When CsIn8As7Te2 in No. 115 is calculated with DFT-r2SCAN, the energy of formation is -0.50 eV/atom.

When CoNiBeAl in F-43m is calculated with DFT-r2SCAN, the calculated band gap is 0.00 eV.